Computed values

compound, symmetry, functional, result
PtMnNi2O8, P2/m, r2SCAN+U, 46 component of the elastic stiffness tensor in Voigt notation -14.1 GPa
CaAl2O4, P21/c, r2SCAN, 11 component of the elastic stiffness tensor in Voigt notation 119 GPa; 12 component of the elastic stiffness tensor in Voigt notation 45.6 GPa; 13 component of the elastic stiffness tensor in Voigt notation 65.1 GPa; 22 component of the elastic stiffness tensor in Voigt notation 172 GPa; 23 component of the elastic stiffness tensor in Voigt notation 61.4 GPa; 33 component of the elastic stiffness tensor in Voigt notation 202 GPa